manganese (Mn) (space group Fm-3m, #225); MEAM (force field); energy per atom referenced to the P4132 structure: 5.11 meV per atom